B6P (No. 166) was studied in DFT (PBEsol), where its hole mass (harmonic mean over directions) equals 0.717 m_e.